Computed values

When an O atom (bonded to 2 In and 1 Ga; 3.73 Å from the defect) at an O vacancy (charge 0; the missing O was bonded to 2 In and 1 Ga; nearest metals Ga at 1.5 Å, In at 1.8 Å, In at 2.3 Å, Ga at 3.4 Å and Ga at 3.4 Å) in amorphous In-Ga-O with In:Ga = 1:2 is calculated with LAK on r²SCAN geometries (remark: such values missed their lab check; a learned potential made the glass), the quadrupole coupling C_Q of ¹⁷O is 5.08 MHz.

When a missing N atom neighboring a substitutional Sn impurity at the Ga site in wurtzite GaN (charge +1, spin 1/2, about C1 symmetry, nucleus: N with 3 Ga at 1.95 Å and 1 Sn at 2.10 Å, 5.05 Å from the atom with the most spin) is calculated with DD-PBE0 on HSE06 geometries, the isotropic ¹⁴N hyperfine coupling a is 24.1 MHz, the axial ¹⁴N hyperfine coupling b (A∥ = a + 2b) is 2.22 MHz, the quadrupole coupling eQVzz/h of ¹⁴N is 0.67 MHz and the net spin on the atom (in its Voronoi cell) is 0.049 electrons.

When N on P's site next to S on P's site in zinc-blende GaP [F-43m] (charge 0, spin 1/2, about Cs symmetry, nucleus: P with 4 Ga at 2.35 to 2.43 Å, 2.43 Å from the atom with the most spin, mean of 2 alike) is calculated with hybrid DFT (HSE06) (remark: this charge is never the stable one), the net spin on the atom (in its Voronoi cell) is 0.046 electrons, the net s spin on the atom (in its PAW sphere) is 0.005 electrons, the net p spin on the atom (in its PAW sphere) is 0.017 electrons and the net d spin on the atom (in its PAW sphere) is 0.002 electrons.

We ran DFT (r2SCAN) on an O atom (bonded to 1 Ga and 3 Zn; 2.62 Å from the defect) at interstitial H (charge +1; as a hydroxyl; nearest metals Zn at 2.4 Å, Ga at 2.4 Å, In at 2.4 Å, In at 2.5 Å and Zn at 2.6 Å) in amorphous mixed oxide of indium, gallium and zinc in the atomic proportions 5:1:3 (remark: not checked against measurements; a learned potential made the glass; without the cell's charged background, about 0.2 eV higher per unit of positive charge; with the core hole its sign may differ) and found that its initial-state O 1s binding-energy shift (relative to its element's mean in the defect-free film) is 0.40 eV and its initial-state O 1s binding-energy shift (relative to the same atom without the defect) is 0.06 eV.

When the reaction Mo(PhEt)2* → Mo(PhEt)* + PhEt* on Mo(321) precovered with 5.4 CO per nm² (1.67 nm² cell, PhEt: ethylbenzene) is calculated with harmonic transition-state theory on rev-vdW-DF2 (remark: this method missed its lab check on clean surfaces' barriers; an adsorbate's ring lies on the surface, and has nearly left its metal; may be too fast, as any rise to the separated fragments isn't counted), the log10 of the forward rate constant in s⁻¹ (200 °C) is 8.3, the log10 of the forward rate constant in s⁻¹ (300 °C) is 9.1 and the log10 of the forward rate constant in s⁻¹ (400 °C) is 9.7.

We ran PBEsol on r²SCAN geometries on Bi at an Ru site in a-Ru$_{50}$Zr$_{50}$ (mean over sites) (remark: not checked against measurements; a learned potential made the glass; only 2 sites gave a value; sites were chosen for an easy hop of the host's atom) and found that its barrier to hop into a neighbouring Ru vacancy is 0.83 eV.

We ran hybrid DFT (HSE06) on a substitutional Pt impurity at the Ga site in CuAu-type InGaAs$_{2}$ (an ordered alloy, in its lowest form at each charge) (remark: not checked against measurements) and found that its transition level above valence band (0/-1) is 0.46 eV, its pressure coefficient of the transition level's height above the valence band (0/-1) is -2 meV/GPa and its pressure coefficient of the transition level's depth below the conduction band (0/-1) is 106 meV/GPa.

We ran r²SCAN-D4/SMD//B3LYP-D4 on the breaking of the Y-O bond in a cluster model of Y$_{2}$O$_{3}$, YF$_{2}$(H$_{2}$O)-OY(OH)$_{2}$(H$_{2}$O), on reaction with HCl in the aqueous phase (3 further explicit waters, etchant at 1 mol/L, its parts already together, a path on which the metal first binds the new group) (remark: this method missed its lab check; the metal has fewer neighbors than in many solids, so may react far more easily than its film; the metal may hold too few waters; ωB97M-V's barriers on metals are below measured ones; forms with a further bridge, which can be much lower, were left out) and found that its Gibbs energy barrier at 25 °C (largest rise from the reactants or any minimum reached first) is 35.3 kJ/mol and its log10 of the Eyring rate per bond in s⁻¹ (25 °C, 1 mol/L of preassociated etchant) is 6.6.

When the band of the O-H stretch of weakly hydrogen-bonded OH bonded to Si (the higher in wavenumber of 2 such; 2 modes per cell) at the reacting site before the step O-SiMe3* + MoO2Cl2 → O-MoO2Cl* + SiMe3Cl (earlier: SiMe3(NMe2) binds at O-H and loses NMe2 as HNMe2) on α-cristobalite SiO2(101) with 4.9 single silanols per nm² (1.6 nm² cell) is calculated with DFT-PBEsol (remark: not checked against measurements; rough, from few k-points), the infrared intensity (per cell, summed over both in-plane directions) is 880 km/mol.

When a substitutional Bi impurity at the Si site in TaSi$_{2}$ [P6$_{2}$22, No. 180] (rich limits set by the pure elements or spontaneous vacancies, ignoring other compounds) is calculated with PBEsol on r²SCAN geometries (remark: not checked against measurements), the solution energy (Ta-rich, Bi from bulk Bi) is 2.52 eV and the solution energy (Si-rich, Bi from bulk Bi) is 3.39 eV.

When an O atom (of a hydroxyl; neighbours Zn at 1.94 Å (which has 4 O), Zn at 2.03 Å (4 O), Zn at 2.26 Å (4 O); H at 0.983 Å; 0.98 Å from the defect) at interstitial H (charge +1; as a hydroxyl; nearest metals Zn at 2.2 Å, Zn at 2.4 Å, Zn at 2.4 Å, Zn at 2.7 Å and In at 2.7 Å) in amorphous In-Zn-O with In:Zn = 1:5 (1 eV broadening, energy scale calibrated to ZnO's measured peak) is calculated with LAK with a full core hole on r²SCAN geometries (remark: such values missed their lab check; a learned potential made the glass; includes a lasting rearrangement of the glass), the onset of the O K-edge absorption (where the cross-section reaches 0.25 Mb) is 533.30 eV, the centroid of the O K-edge absorption (over 528 to 548 eV) is 539.47 eV, the peak energy of the O K-edge absorption (1st of 3 peaks) is 537.3 eV, the peak energy of the O K-edge absorption (2nd of 3 peaks) is 538.7 eV and the peak energy of the O K-edge absorption (3rd of 3 peaks) is 542.2 eV.

We ran DFT (r2SCAN) on O-vacancy defect near the interface of an amorphous ZrO$_{2}$ film on amorphous Al$_{2}$O$_{3}$ (3.2 Å into the amorphous ZrO2 from interface 1, at a site bonded to 3 Zr) (remark: one site in one model; a metastable level in HSE06; the glass itself may hold the carrier; a lower structure may be missing; the same calculation in HSE06 missed its lab check) and found that its transition level above valence band of amorphous ZrO2 (+2/+1) is 3.66 eV.